Computed values

At the PBEsol level, CSi₃ in No. 160 shows a unit-cell edge length a of 3.309 Å, a c-axis lattice parameter of 17.98 Å, a theoretical density of 2.812 g/cc, a mean distance to the closest neighbouring atom of 2.013 Å and a smallest interatomic separation of 1.906 Å.
At the r²SCAN+D4 level, Bi₄Se₃S₃ in No. 10 shows a hole effective mass m_h* harmonically averaged over directions of 0.476 m_0 and a ΔE_mix vs. R3̄m Bi₂Se₃ and R3̄m Bi₂S₃ of 6.350 meV atom⁻¹.
According to PBE+D3(BJ), SrPbBr₂I₂ in No. 12 has a calculated direct band gap of 2.907 eV.
According to HSE06, a selenium substitutional on bromine in magnesium vanadium bromide Mg₂VBr₆ in No. 162 (dopant: Se, 16.7%) has a calculated HOMO-LUMO energy gap ΔE_HL of 1.653 eV, a net spin magnetisation per cell of 2 μB and a maximum spin magnetic moment on a single atom of 2.393 μB.
As measured, CuGaSe2 (I-42d) has a formation enthalpy of -316.6 kJ/mol, or -0.8203 eV/atom. At the r2SCAN level, chalcopyrite CuGaSe2 in I-42d (remark: doubtful: it includes the strain energy of another functional's geometry) shows a formation energy per atom of -0.58 eV/atom.
According to PBEsol, a neutral vacant silicon site in SiGe₅ in No. 119 (Ge-rich case, periodic cell with 30 atoms) has an energy of formation of 2.52 eV.
At the PBEsol level, a neutral vacant oxygen site in yttrium oxide in No. 191 (periodic cell with 30 atoms) (remark: doubtful: the moment doesn't fit the electron count, so bands are partly filled on this k-mesh) shows a net spin magnetisation per cell of 0.592 μB and a maximum spin magnetic moment on a single atom of 0.079 μB.
At the PBE level, GaAlAsSb in R3m shows a calculated max. energy gap near E_F of 0.274 eV and a calculated HOMO-LUMO energy gap ΔE_HL of 0.274 eV.
According to HSE06, a (010)-oriented GeSc₂SeTe₃ surface in No. 44 (film 8.8 angstroms in thickness) has a calculated direct band gap of 1.290 eV.
According to PBE+rVV10L, N substituting for O (site 4 of 4) in Ba2LaCu3O7 in Pmmm (1 in 14) (remark: doubtful: it includes the strain energy of another functional's geometry) has an energy of substitution of 4.25 eV.
According to MACE-MPA-0 (machine-learned potential), Ti2NbN3 in Immm (remark: without LO-TO splitting) has a maximum zone-center phonon frequency (no LO-TO splitting) of 522 cm^-1.
According to HSE06@PBE, a sheet of Tl2O has an IP of 5.32 eV.
At the MACE-MPA-0 (machine-learned potential) level, the (100) face of Al-Pb compound AlPb in No. 12 (film 21.1 angstroms in thickness) shows a surface energy per unit area of 0.38 J m⁻².
At the RPBE level, the (110) face of Cr-Au compound CrAu₄ in No. 87 (film 9.3 angstroms in thickness) shows a net spin moment of 0.82 μB per atom.
According to PBE+D3(BJ), a two-dimensional (2D) nanosheet of Hg₂PI in No. 160 (1-layer slab) has an energy of cleavage of 0.28 J m⁻².
At the LDA level, a two-dimensional (2D) nanosheet of Sn₂Ge₂TeSe₇ (remark: doubtful: it includes the strain energy of another functional's geometry) shows a formation energy per atom of -0.12 eV/atom.
At the LDA level, the scandium aluminum indium nitride Sc₄AlInN₆ in No. 65 shows a cell volume per atom of 10.8 A^3/atom.
At the PBEsol level, a sulfur substitutional on phosphorus (next to 1 Al and 3 Ga) in Ga₂AlP₂Sb in No. 156 (1 of 8 replaced) (remark: doubtful: it includes the strain energy of another functional's geometry) shows an energy of substitution of 0.08 eV.
According to r²SCAN+D3(BJ), a two-dimensional (2D) nanosheet of HfSSe in No. 10 (1-layer slab) has a mean distance to the closest neighbouring atom of 2.579 Å, a separation of the outermost nuclei along the surface normal of 3.194 Å, a unit-cell edge length a of 3.689 Å and a b-axis lattice constant of 6.379 Å.
At the PBE+D3(BJ) level, a (100)-oriented In₅P₂As₂Sb surface in No. 44 (film 4.4 angstroms in thickness) shows a surface energy per unit area of 0.56 J m⁻².
According to rVV10, a two-dimensional (2D) nanosheet of vanadium molybdenum oxide V₂MoO₈ in No. 8 (layer count 2) (remark: doubtful) has an E_vac − E_CBM of 7.86 eV.
According to LDA, a gallium substitutional on silicon (site 2 of 2) in alpha-silicon nitride in No. 159 (1 of 12 replaced) (remark: doubtful: it includes the strain energy of another functional's geometry) has an energy of substitution of 3.74 eV.
At the r2SCAN level, the (10-11) surface of AlB2 in P6/mmm (12.2 Å film) shows a work function φ of 4.51 eV.
At the r²SCAN+rVV10 level, Hf₄CN₃ in No. 221 (remark: doubtful: it includes the strain energy of another functional's geometry) shows a formation energy per atom of -1.89 eV/atom.
According to MACE-MPA-0 (machine-learned potential), CeHfN2 in P4/mmm has a cell volume per atom of 13.9 A^3/atom.
Experimentally, undoped TiO2 (phase not stated) has a band gap of 3.0 eV (bulk). At the r2SCAN level, a fluorine substitutional on oxygen in titanium dioxide in No. 152 (1 of 18 replaced) shows a calculated max. energy gap near E_F of 3.651 eV and a calculated HOMO-LUMO energy gap ΔE_HL of 0.000 eV.
According to PBEsol, the (010) surface of In2GaAsP2 in Cc (6.2 Å film) has a calculated band gap of 0.42 eV.
At the r2SCAN level, In substituting for Si in FeB-type LaSi in Pnma (25% In) shows a density of electronic states g(E) within roughly 0.4 eV on either side of the Fermi level of 0.803 states/eV per atom.
According to r²SCAN+D3(BJ), a (110)-oriented cubic magnesium silicide surface (film 4.5 angstroms in thickness) has an IP of 3.88 eV.
At the PBEsol level, a (112̄0)-oriented AlBP₂ surface in No. 156 (film 10.5 angstroms in thickness) shows a mean distance to the closest neighbouring atom of 2.050 Å, a z_max − z_min of the slab's atomic positions of 9.618 Å and a smallest interatomic separation of 1.913 Å.
At the SCAN level, a sheet of AlGa3Te4 shows a calculated band gap of 1.26 eV.
According to PBE+D3(BJ), a (010)-oriented orthorhombic magnesium silicon nitride surface in No. 33 (film 16.2 angstroms in thickness) has an IP of 5.62 eV.